compound; case; functional; remark; result
near-interfacial V_O in an amorphous Al2O3/InGaZn4O7 bilayer, both layers amorphous; d = 0.1 Å from interface 1 into a-Al2O3, first shell 2 Al / 2 Zn; r²SCAN; "one site in one model; one charge is only metastable; not converged with the cell's size; the same calculation in HSE06 missed its lab check"; Fermi level above the amorphous InGaZn4O7 VBM at which charge states +1 and 0 have equal formation energy 1.35 eV
near-interfacial V_O in an amorphous HfO2/InGaZn4O7 bilayer, both layers amorphous; distance to interface 2 = 0.9 Å, in a-InGaZn4O7, nearest neighbors 1 × Hf, 1 × In, 2 × Zn; HISS; "one site in one model; a nearby site is lower; a lower state of another sort isn't counted; not converged with the cell's size; a lower structure may be missing; the same calculation in HSE06 missed its lab check"; Fermi level above the amorphous InGaZn4O7 VBM at which charge states +2 and +1 have equal formation energy 2.06 eV